First-principles data

compound & symmetry & system & functional & remark & result \\
\hline
SiGe & R-3m & +1.5% biaxial strain in the (0001) plane & Tersoff (force field) & - & energy relative to the unstrained cell 5.833 meV/atom; mean in-plane stress, positive in tension 2.866 GPa \\
Zr$_{3}$S$_{3}$SeTe$_{2}$ & Cm, No. 8 & +1.5% biaxial strain in the (001) plane & r2SCAN+D3(BJ) & - & energy relative to the unstrained cell 5.405 meV/atom; mean in-plane stress, positive in tension 2.149 GPa \\
hexagonal ZrO & P$\bar{6}$2m, No. 189 & +1.6% uniaxial strain along [1-100] & PET-MAD-S 1.6 (machine-learned potential) & - & energy relative to the unstrained cell 3.013 meV/atom; uniaxial stress, positive in tension 4.614 GPa \\
Na$_{3}$WO$_{3}$F$_{3}$ & R3, No. 146 & +1.2% uniaxial strain along [0001] & r2SCAN & - & energy relative to the unstrained cell 0.339 meV/atom; uniaxial stress, positive in tension 0.694 GPa \\
Ti$_{2}$CuAg$_{3}$ & P$\bar{6}$m2, No. 187 & +1.5% biaxial strain in the (11-20) plane & SevenNet-l3i5 (machine-learned potential) & - & energy relative to the unstrained cell 3.109 meV/atom; mean in-plane stress, positive in tension 1.942 GPa \\
In$_{4}$As$_{2}$NP & Cm, No. 8 & +3% uniaxial strain along [001], other dimensions held & MACE-MPA-0 (machine-learned potential) & - & energy relative to the unstrained cell 6.764 meV/atom; uniaxial stress, positive in tension 2.887 GPa \\
1T-HfSe$_{2}$ & P$\bar{3}$m1, No. 164 & -2.4% uniaxial strain along [11-20], other dimensions held & LDA & - & energy relative to the unstrained cell 5.719 meV/atom; uniaxial stress, positive in tension -2.909 GPa \\
WPt$_{2}$Cu & P4/mmm, No. 123 & +0.75% biaxial strain in the (100) plane & EAM (force field) & - & energy relative to the unstrained cell 1.504 meV/atom; mean in-plane stress, positive in tension 2.170 GPa \\
CdZn4Te5 & P3m1 & +2% biaxial strain in the (0001) plane, other dimensions held & PET-OMat-S (machine-learned potential) & - & energy relative to the unstrained cell 7.222 meV/atom; mean in-plane stress, positive in tension 1.772 GPa \\
bcc Mo & - & +1.6% biaxial strain in the (111) plane & LDA & doubtful & energy relative to the unstrained cell 10.45 meV/atom \\
zinc-blende GaSb & F$\bar{4}$3m, No. 216 & +2.4% shear strain between [001] and [110] & N12 & - & energy relative to the unstrained cell 1.911 meV/atom; shear stress 0.930 GPa \\
Al$_{2}$Se$_{3}$ & Cc, No. 9 & +2% biaxial strain in the (001) plane & r2SCAN & - & energy relative to the unstrained cell 3.815 meV/atom; mean in-plane stress, positive in tension 1.136 GPa \\
r-BN & R3m & +1.5% biaxial strain in the (0001) plane, other dimensions held & rev-vdW-DF2 & - & energy relative to the unstrained cell 12.86 meV/atom; mean in-plane stress, positive in tension 15.09 GPa \\
LiLuNiSn & F$\bar{4}$3m, No. 216 & +2% biaxial strain in the (001) plane & r2SCAN & - & energy relative to the unstrained cell 7.253 meV/atom; mean in-plane stress, positive in tension 3.399 GPa \\
CsRbOsO2F4 & Cm & +1.5% biaxial strain in the (001) plane & r2SCAN & - & energy relative to the unstrained cell 1.275 meV/atom; mean in-plane stress, positive in tension 0.760 GPa \\
Rb$_{4}$HClBr$_{2}$ & P2/m, No. 10 & -2% uniaxial strain along [001] & PBEsol & - & energy relative to the unstrained cell 0.683 meV/atom; uniaxial stress, positive in tension -0.301 GPa \\